DFT results

Task: estimate the DFT (r2SCAN) result for MgTa2Pd9 [I4/mmm].
Answer: bulk modulus B 185 GPa

Q: What does a search for surface states (r2SCAN) give for RhBO<sub>3</sub> [R-3c]?
A: The calculated band gap narrowing due to unoccupied surface states is 0.47 eV, the calculated band gap narrowing due to occupied surface states is 0.27 eV and the calculated combined extension of occupied and unoccupied surface states into the gap is 0.74 eV.

Task: estimate the DFT (r2SCAN) result for Ba<sub>24</sub>FeMo<sub>7</sub>O<sub>48</sub> [P1].
Answer: average volume per atom 16 Å³ per atom

Q: What does DFT (r2SCAN) give for Hf24Si7CO64 [P-42m]?
A: The net spin moment is 0.0 μB/atom.

Task: estimate the hybrid DFT (HSE06) result for SrTiGeO<sub>5</sub> [P2<sub>1</sub>/c].
Answer: net spin moment 0.0 μB/atom

Q: What does DFT (r2SCAN) give for Cu2CdSiSeS3 [Cm]?
A: The ΔE<sub>f</sub> is -0.6 eV/atom.

Task: estimate the r2SCANh result for Ca<sub>7</sub>Cu<sub>16</sub>SnS<sub>16</sub> [P-3m1].
Answer: calculated density 4.63 g/cm3 and formation energy ΔE<sub>cp</sub> relative to the most competing phases 17 meV atom⁻¹

Task: estimate the hybrid DFT (HSE06) result for gamma-eucryptite (LiAlSiO<sub>4</sub>).
Answer: calculated E<sub>gap</sub> 7.0 eV

Task: estimate the DFT (r2SCAN) result for H in an interstitial position (H<sub>i</sub>) in Lu<sub>7</sub>Pd<sub>2</sub>Te<sub>2</sub> [Imm2].
Answer: binding energy of a single interstitial H atom 0.98 eV, excess volume of the cell with one added H atom over the pristine cell 0.6 Å^3 and change in total magnetization of the cell upon insertion of one H atom 0.00 μB

Q: What does DFT (r2SCAN) give for W<sub>5</sub>InB<sub>18</sub> [P3m1]?
A: The G is 177 GPa and the elastic modulus is 425 GPa.

Q: What does RPBE give for an A7 antimony(0001) slab?
A: The ΔE_H (RPBE) is 0.90 eV, the ΔE<sub>ads</sub>(OH) at the RPBE level is 0.86 eV and the ΔE(*H) − ΔE(*OH) (GGA-RPBE) is 0.04 eV.

Q: What does r2SCAN+U give for a Ca<sub>3</sub>ZnNi<sub>4</sub>(SO<sub>4</sub>)<sub>8</sub>(11-1) slab [C2/m]?
A: The surface energy σ is 0.6 J/m².